[r2SCAN ΔSCF on r2SCAN+rVV10 geometries] bare Rh(111), surface Rh atom (bonded to 9 Rh, and to O of the adsorbate; level with the adsorbate-free surface's top heavy atom; one of 3 alike) beside the adsorbed product of the step Cu(acac)2 → Cu(acac)* + acac*, coverage 1.01 per nm² (remark: its lab check passed, but had no case like this; the product may have lower forms): Rh 3d5/2 binding energy (referenced to the Fermi level, calibrated to one measured line) = 307.05 eV, Rh 3d5/2 relative binding energy (substrate line set to zero) = -0.17 eV, ΔBE_initial(Rh 3d5/2) vs. substrate peak = -0.27 eV, final-state contribution to the Rh 3d5/2 core-level shift relative to the substrate peak = 0.10 eV